compound & symmetry & system & functional & formation energy [eV] \\
\hline
TiHf$_3$C$_2$N$_2$ & R3m & neutral hafnium monovacancy (site 1 of 3), 32-atom cell, from the pure elements & DFT (PBEsol) & 6.25 \\
InSc$_2$N$_3$ & P$\bar{3}$m1 & neutral nitrogen monovacancy (site 4 of 4), 36-atom cell, from the pure elements & DFT (PBE) & 1.20 \\